manganese cadmium oxide (Mn6CdO8) (Fm-3m, cubic) by PBE+U -> formation energy -1.68 eV/atom
AuGa8Sb (C222) by PBE -> formation energy -0.04 eV/atom
cesium platinum oxide (Cs3PtO2) (P42/mnm, tetragonal) by PBEsol (remark: doubtful: it includes the strain energy of another functional's geometry) -> formation energy -0.94 eV/atom
bismuth manganese cobalt oxide (BiMn2CoO6) (Cmc21, orthorhombic) by PBE+U -> formation energy -1.66 eV/atom
lanthanum iron aluminum oxide (La2FeAlO6) (P4/mmm, tetragonal) by LDA (remark: doubtful: it includes the strain energy of another functional's geometry) -> formation energy -3.20 eV/atom
Sr2AlBiO6 (Fm-3m) by r2SCAN -> formation energy -2.51 eV/atom
tungsten rhenium oxide (WRe3O12) (Pmm2, orthorhombic) by vdW-DF-cx (remark: doubtful: it includes the strain energy of another functional's geometry) -> formation energy -1.77 eV/atom
RuCoNi2 (Cc) by SevenNet-l3i5 (machine-learned potential) -> formation energy 0.09 eV/atom
yttrium scandium gallium nitride (YSc3GaN5) (Cm, monoclinic) by PBEsol -> formation energy -1.59 eV/atom
AuPd2Ge (Fm-3m) by PBEsol -> formation energy -0.24 eV/atom
NaLiTa2O6 (R32) by PBEsol -> formation energy -2.72 eV/atom
Mn3HgSTe3 (P3m1, trigonal) by PBE (remark: doubtful: it includes the strain energy of another functional's geometry) -> formation energy -0.33 eV/atom
SnGe (P63/mmc) by PBE -> formation energy 0.20 eV/atom
Mo-Co compound MoCo2 (Fd-3m, cubic) by PBEsol (remark: doubtful) -> formation energy -0.01 eV/atom
Au-Ag-In-Sn compound Au3Ag2In2Sn2 (Imm2, orthorhombic) by PBE -> formation energy -0.12 eV/atom
strontium bismuth niobium oxide (Sr2BiNbO6) (Pmm2, orthorhombic) by PBE (remark: doubtful: it includes the strain energy of another functional's geometry) -> formation energy -2.32 eV/atom